DFT results

With GGA-PBE, we obtain for V3Ta2NbC6 (P-6) (remark: doubtful: it includes the strain energy of another functional's geometry) an energy of mixing from VTaC2 and VNbC2 in the P-6 structure of 5.201 meV/atom.